Simulation summary

| compound | case | functional | remark | result |
|---|---|---|---|---|
| wz-ZnO:Li,Sc with 25% Li and 25% Sc as percentages of all cation sites | stress-free, one quasi-random Zn24Li12Sc12O48 cell, single domain | PBEsol | not checked against measurements | stress-form piezoelectric constant (e33) 2.71 C/m²; stress-form piezoelectric constant (e31) -0.53 C/m²; stress-form piezoelectric constant (e15) -0.27 C/m²; piezoelectric stress constant e$_{31}$,f of a clamped thin film -3.02 C/m² |
| polar orthorhombic (Pca21) HfO2 with Co on 3.12% of the cation sites and compensating vacancies on 1.56% of the O sites | stress-free, one quasi-random Hf31CoO63 cell, single domain, axis 1 the long one and 3 along the polarization as counted from fluorite | r²SCAN+rVV10 | not checked against measurements | stress-form piezoelectric constant (e33) -1.28 C/m²; stress-form piezoelectric constant (e31) -1.46 C/m²; stress-form piezoelectric constant (e32) -1.45 C/m²; stress-form piezoelectric constant (e15) -0.23 C/m²; stress-form piezoelectric constant (e24) 0.60 C/m² |